First-principles data

Formula	Space group	Case	Functional	Remark	top zone-centre optical mode [cm^-1]
AlGaNiRu	Pmmm	-	HSE06	without LO-TO splitting	370
SnCdAg2S4	Pm	-	PET-OMat-S (machine-learned potential)	without LO-TO splitting	323
NiLaO2	P4/mmm	biaxial ε∥ = -1.6%, (001) plane	r2SCAN	doubtful; without LO-TO splitting	598
AgCu3Cl4	I-42m	+1.6% biaxial (001) strain at constant perpendicular cell length	HSEsol	without LO-TO splitting	231
HgAgNaGeSSe3	P1	biaxial ε∥ = +2%, (010) plane	HSE06	without LO-TO splitting	363
AuSrBa2	P4/mmm	-	HSE06	without LO-TO splitting	91
orthorhombic lead dibromide	-	-	r2SCAN	without LO-TO splitting	149
GaZnPdCa	R3m	-	PBEsol	without LO-TO splitting	218
Al4AsP3	P3m1	-	LDA	without LO-TO splitting	457
L12 Pd3Ti	-	uniaxial strain ε = +1.5% along [111]	PBEsol	without LO-TO splitting	225
ZnRhSr2	Amm2	-	PBEsol	without LO-TO splitting	207
TaZn2	I4/mmm	-	PET-OMAD-S (machine-learned potential)	without LO-TO splitting	211
AuKRbP	Ama2	-	r2SCAN	without LO-TO splitting	311
GaTlAg2SSe3	P1	-	PET-OMAD-S (machine-learned potential)	without LO-TO splitting	312
Ir6TiHfSc4	C2/m	-	PBEsol	without LO-TO splitting	294
TlZnCsCl4	I4mm	-	LDA	without LO-TO splitting	253